{"formula": "4H-carborundum", "case": "defect pair of O at an interstitial site and an O-for-C substitution (O_i–O_C), 4H host, h site of the C sublattice, +1 charge state, spin-1/2, near-Cs symmetry", "xc": "r2SCAN on HSE06 geometries", "remark": "this charge is never the stable one", "net spin on all the C atoms [electrons]": 0.20, "net spin on all the O atoms [electrons]": 0.12, "net spin on all the Si atoms [electrons]": 0.68}